Calculated properties

Calculations on Na2CuP in Cmcm with r2SCAN yield a ρ_calc of 3.01 g/cm³, an energy relative to the most stable decomposition products of -41 meV atom⁻¹ and an atomisation energy per atom of 2.83 eV atom⁻¹.